First-principles data

With HSE06-D3(BJ)//r²SCAN+rVV10 with a ωB97M-V cluster correction, we obtain for the etch step (*Si)2(*SiH)CH + HCl(g) → (*Si)2CH2 + *SiHCl (HCl breaking the C-Si dimer bond; C in place of the reacting Si atom) on Si(100)-(2×1), with one H on each dimer atom (1.18 nm² cell) (remark: not checked against measurements) a reactant adsorption energy (negative if bound) of -0.27 eV and a reaction energy from separated reactants to product of -1.84 eV.
Calculations on the etch step (*O)3SiF + HCl(g) → (*O)2SiClF + *OH (HCl breaking the Si-O back bond) on amorphous SiO₂ surface bearing 4.1 OH per square nanometre (1.45 nm² cell, Si site starting with one 1.58 Å bond to F and 1.60, 1.61 and 1.63 Å bonds to O) with HSE06-D3(BJ)//r²SCAN+rVV10 (remark: not checked against measurements; one patch of a glass that a learned potential made; one site of one small amorphous model; the reference surface relaxed to a lower form; the surface is metastable, as it has a lower form) yield an adsorption energy before reaction (negative if bound) of -0.33 eV and a reaction energy from the separated reactants to the product of -0.73 eV.